Computed values

Sn-alloyed polar Pca2₁ ZrO₂ with Sn on 6.25% of cation sites, (001) film, in-plane biaxial strain -2%, a single quasi-random Zr₃₀Sn₂O₆₄ configuration
functional: r2SCAN+rVV10
density ρ: 6.291 g/cm^3
effective polar vibrational mode frequency: 324 cm^-1

polar orthorhombic (Pca21) Hf₀.₅Zr₀.₅O₂ with La on 6.25% of the cation sites and Ta on 6.25% of the cation sites, (001) film, in-plane biaxial strain +2%, a single quasi-random Hf₁₄Zr₁₄La₂Ta₂O₆₄ configuration
functional: r2SCAN+rVV10
density ρ: 8.041 g/cm^3
effective polar vibrational mode frequency: 266 cm^-1